{"formula": "reaction Ir(C2H4)2(acac)* → Ir(C2H4)2* + acac* on Ir(111) precovered with 11.2 Al per nm²", "case": "1.61 nm² cell, acac: acetylacetonate", "xc": "r2SCAN+rVV10//rev-vdW-DF2", "remark": "the same calculation in rev-vdW-DF2 missed its lab check on clean surfaces' barriers; the surface itself rearranges; the search may have missed a lower arrangement of the layer; DFT didn't follow the whole path; the clean surface's value is doubtful; it binds differently on the clean surface", "energy of the transition state less that on the clean surface, both relative to the gas [eV]": -1.34}
{"formula": "the reaction AlH(CH3)2* → Al(CH3)2* + H* on Al/Sc-terminated Al3Sc(111) precovered with 8.6 CH3 per nm²", "case": "1.16 nm² cell", "xc": "r2SCAN+rVV10//rev-vdW-DF2", "remark": "the same calculation in rev-vdW-DF2 missed its lab check on clean surfaces' barriers; it binds differently on the clean surface", "energy of the transition state less that on the clean surface, both relative to the gas [eV]": 2.10}